Q: What does DFT (PBEsol) give for Ge4 K2 Rb5 Sr1 Zn4 (Cm, no. 8) (widely separated impurity pair)?
A: The computed ε(lowest unoccupied) − ε(highest occupied) is 0.000 eV.

Q: What does r²SCAN+D3(BJ) give for a neutral S vacancy (site 4 of 4) in S4 Se2 Ti3 (P3m1, no. 156) (supercell size: 36 atoms)?
A: The mean outward NN displacement Δr around the defect is 0.213 Å and the greatest distance moved by any host atom is 0.217 Å.

Q: What does DFT (LDA) give for the Ag1 S2 (001) surface (Pa-3, no. 205) (t_film = 12.2 Å)?
A: The N(E) within ~0.2 eV of EF is 0.517 states/eV per atom.

Task: estimate the DFT (PBEsol) result for the In5 Nb2 (100) surface (P4/mbm, no. 127) (t_film = 10.0 Å).
Answer: N(E) within ~0.2 eV of EF 0.838 states/eV per atom

Q: What does rev-vdW-DF2 give for Cl substituting for Se (site 1 of 5) in Hf3 S3 Se5 Zr1 (P1, no. 1) (on 1 of 10 sublattice sites)?
A: The lattice parameter a is 3.681 Å, the b lattice parameter is 6.371 Å, the c lattice constant is 12.66 Å, the mean distance between the dopant and its 3 nearest neighbours is 2.663 Å and the per-atom volume change ΔV/V0 is -0.995 %.

Q: What does GAM give for an atomically thin sheet of I4 In1 Li1 O12 (P-1, no. 2) (1-layer-thick film)?
A: The valence band maximum below the vacuum level is 6.9 eV.

Q: What does TASK give for the strontium orthostannate (110) surface (Cmce, no. 64) (t_film = 13.0 Å)?
A: The valence band maximum below the vacuum level is 5.3 eV.

Task: estimate the r²SCAN+D3(BJ)-ATM result for Hf1 N6 Zr5 (P-6m2, no. 187).
Answer: N(E) within ~0.4 eV of EF 0.241 states/eV per atom

Q: What does MS-B86bl give for a sheet of Nb2Mo2S3Se5 (Cm) (2 layers) (remark: doubtful: the gap is so narrow that the bands may be crossed or inverted)?
A: The computed electronic band gap is 0.0 eV.

Q: What does r²SCAN+D3(BJ) give for ZrW2MoSe5S3 (Pm)?
A: The ρ is 7.044 g/cc, the ⟨dNN⟩ is 2.486 Å, the lattice parameter a is 5.799 Å, the b lattice parameter is 3.324 Å, the c lattice constant is 12.79 Å and the conventional unit cell angle β is 91.20 deg.

Q: What does WC give for a neutral Ba vacancy (6-fold site) in Ba2SiS4 (Ama2) (28-atom cell, from the pure elements) (remark: doubtful: it includes the strain energy of another functional's geometry)?
A: The E_f is 7.4 eV.

Task: estimate the DFT (r2SCAN) result for Cd15 Na1 O16 (Im-3m, no. 229).
Answer: N(E) within ~0.4 eV of EF 0.449 states/eV per atom